Simulation summary

In4SSe3 [P3m1, no. 156], (0001) in-plane biaxial strain of +2.4%, no out-of-plane cell relaxation; PBE+D3(BJ); energy relative to the unstrained cell 8.353 meV/atom; mean in-plane stress, positive in tension 1.865 GPa
cubic strontium titanate, uniaxially strained by -1% along [001]; rigid-ion Morse (force field); lowest optical phonon at the zone centre (negative if imaginary) 170.2 cm⁻¹
Ta2S5 [I4/mmm], at 3 GPa; LAK; calculated band gap 0.00 eV
CrBr2 (chromium(II) bromide) [P-3m1, no. 164], at p = 3 GPa; hybrid DFT (HSE06); net magnetic moment 1.33 μB per atom
BaO6Ru2Sr [Amm2, no. 38], uniaxially strained by +1.6% along [100]; DFT (PBEsol); density of states within about 0.2 eV of the Fermi level 0.657 states/eV per atom; energy relative to the unstrained cell 2.372 meV/atom; uniaxial stress, positive in tension 4.006 GPa
CrCoCuPb [F-43m]; MACE-MPA-0 (machine-learned potential); volume 15.3 Å³ per atom
ReRu2Si2Y [Cmmm, no. 65], +2% [100] uniaxial strain, lateral dimensions fixed; DFT (PBE) (remark: doubtful); density of states within about 0.2 eV of the Fermi level 0.821 states/eV per atom
FeNbO6Pb2 [P4/mmm, no. 123], (001) biaxial strain, ε = +1.6%; HSEsol; largest spin moment on one atom 4.252 μB [measured: unstrained PbFe0.5Nb0.5O3 (alloy, rhombohedral perovskite, R3): ordered moment = 2.55 μB (polycrystal, for Fe, 4.2 K, neutron diffraction)]